DFT results

[r2SCAN+D4] epsilon-Lu2S3, (0001)-oriented surface, slab thickness = 6.0 Å: electron affinity = 2.81 eV